Simulation summary

Compound; Symmetry; System; Method; V/N [Å^3/atom]
Au4 Ca2 Ga1 Ge3; #115; P = 8 GPa; mBEEF; 18.6
Al2 O6 W1; #162; -; DFT-LDA; 9.1